We ran ωB97X-D3(BJ) on gaseous IrCl(PF3) (name: chloro(trifluorophosphine)iridium) and found that its zero-point vibrational energy (ZPVE) is 0.318 eV and its highest harmonic frequency is 930 cm⁻¹.
We ran ωB97X-D3(BJ) on gaseous GaH2(OiPr)⁻ (doublet, anion of: dihydrido(isopropoxo)gallium) and found that its zero-point vibrational energy (ZPVE) is 2.974 eV.
We ran ωB97X-D3(BJ) on gaseous CuO⁻ (singlet, anion of: copper monoxide) and found that its zero-point vibrational energy (ZPVE) is 0.045 eV and its vibrational frequency (harmonic) is 732 cm⁻¹.
We ran ωB97X-D3(BJ) on gaseous Zn(allyl)Me⁺ (doublet, cation of: (allyl)(methyl)zinc) and found that its zero-point vibrational energy (ZPVE) is 2.845 eV.
When gaseous GaH2(OSiMe3)⁺ (doublet, cation of: dihydrido(trimethylsiloxo)gallium) is calculated with ωB97X-D3(BJ), the zero-point vibrational energy (ZPVE) is 3.454 eV.
We ran ωB97X-D3(BJ) on gaseous N2H4⁺ (doublet, cation of: hydrazine) and found that its zero-point vibrational energy (ZPVE) is 1.411 eV, its lowest harmonic vibrational wavenumber is 49 cm⁻¹ and its highest harmonic frequency is 3684 cm⁻¹.
We ran ωB97X-D3(BJ) on gaseous Cr(PF3)3⁺ (sextet, cation of: tris(trifluorophosphine)chromium) and found that its zero-point vibrational energy (ZPVE) is 0.850 eV.
We ran ωB97X-D3(BJ) on gaseous Sb(OH)2 (name: dihydroxoantimony) and found that its zero-point vibrational energy (ZPVE) is 0.698 eV, its lowest harmonic vibrational wavenumber is 75 cm⁻¹ and its highest harmonic frequency is 3872 cm⁻¹.
When gaseous MoCl2(PMe3)2 (name: dichlorobis(trimethylphosphine)molybdenum) is calculated with ωB97X-D3(BJ) (remark: a ground state's spin is unsure), the zero-point vibrational energy (ZPVE) is 6.343 eV.
When gaseous Ru(C4H6)(CO) (name: (butadiene)(carbonyl)ruthenium) is calculated with ωB97X-D3(BJ), the zero-point vibrational energy (ZPVE) is 2.642 eV.
We ran ωB97X-D3(BJ) on gaseous Ir(allyl)(CO)⁺ (doublet, cation of: (allyl)(carbonyl)iridium) and found that its zero-point vibrational energy (ZPVE) is 2.184 eV.
We ran ωB97X-D3(BJ) on gaseous IrCp(PF3) (name: (cyclopentadienyl)(trifluorophosphine)iridium) (remark: a ground state's spin is unsure) and found that its zero-point vibrational energy (ZPVE) is 2.600 eV.
When gaseous RhH(PF3) (name: hydrido(trifluorophosphine)rhodium) is calculated with ωB97X-D3(BJ), the zero-point vibrational energy (ZPVE) is 0.483 eV, the lowest harmonic vibrational wavenumber is 190 cm⁻¹ and the highest harmonic frequency is 2235 cm⁻¹.
We ran ωB97X-D3(BJ) on gaseous Ge(NMe2)2⁻ (doublet, anion of: bis(dimethylamido)germanium) and found that its zero-point vibrational energy (ZPVE) is 4.406 eV.
When gaseous Mn(CO)4 (name: tetracarbonylmanganese) is calculated with ωB97X-D3(BJ) (remark: a ground state's spin is unsure), the zero-point vibrational energy (ZPVE) is 0.895 eV.
We ran ωB97X-D3(BJ) on gaseous Ru(PF3)4⁺ (doublet, cation of: tetrakis(trifluorophosphine)ruthenium) and found that its zero-point vibrational energy (ZPVE) is 1.225 eV.